First-principles data

B2 YIn
functional: r²SCAN
incompressibility: 61 GPa